Computed values

Crystal  System  Functional  Remark  Initial-state Zn 1s binding energy relative to the average for zinc in the defect-free film [eV]  Zn 1s binding energy shift in the initial-state approximation, relative to the same atom without the defect [eV]
amorphous 2:1:3 indium-gallium-zinc oxide  Zn atom (bonded to 4 O; 3.25 Å from the defect) at an O vacancy holding two H (charge 0; as two H on metals; the missing O was bonded to 2 In and 2 Zn; nearest metals In at 2.2 Å, In at 2.2 Å, Zn at 2.4 Å, Zn at 3.1 Å and Zn at 3.1 Å)  r2SCAN  not checked against measurements; a learned potential made the glass; with the core hole its sign may differ  0.14  -0.08
amorphous In-Zn oxide (In:Zn = 1:2)  Zn atom (neighbours O at 1.94, 1.99, 2.01 and 2.41 Å; H at 1.63 Å; nearest metal In at 2.95 Å; 1.63 Å from the defect) at an O vacancy with one H 2.6 Å away (charge -1; as H on metal; the missing O was bonded to 2 In and 1 Zn; the metals nearest to the vacant site are Zn at 1.7 Å, In at 1.7 Å, In at 1.9 Å, In at 3.2 Å and Zn at 3.7 Å)  r2SCAN  not checked against measurements; a learned potential made the glass; metals trap two of the electrons, and in HSE06 such forms are almost never as stable as charge +1; without the cell's charged background, about 0.2 eV higher per unit of positive charge; with the core hole its sign may differ  0.27  0.10
amorphous Ga-Zn mixed oxide with a molar Ga-to-Zn ratio of 1:5  Zn atom (bonded to 4 O; 3.70 Å from the defect) at an O vacancy with one H 2.3 Å away (charge -1; as H on metal; the missing O was bonded to 1 Ga and 3 Zn; the metals nearest to the vacant site are Zn at 1.3 Å, Ga at 1.5 Å, Zn at 2.0 Å, Zn at 2.4 Å and Zn at 3.5 Å)  r2SCAN  not checked against measurements; a learned potential made the glass; metals trap two of the electrons, and in HSE06 such forms are almost never as stable as charge +1; without the cell's charged background, about 0.2 eV higher per unit of positive charge; with the core hole its sign may differ  -0.21  -0.01
amorphous Ga-Zn mixed oxide with a molar Ga-to-Zn ratio of 1:1  Zn atom (bonded to 4 O; 3.02 Å from the defect) at interstitial H (charge -1; as H on metal; nearest metals Zn at 1.6 Å, Ga at 2.1 Å, Ga at 2.4 Å, Zn at 3.0 Å and Zn at 3.1 Å)  r2SCAN  not checked against measurements; a learned potential made the glass; usually not the lowest form at this charge; without the cell's charged background, about 0.2 eV higher per unit of positive charge; with the core hole its sign may differ  -0.13  -0.19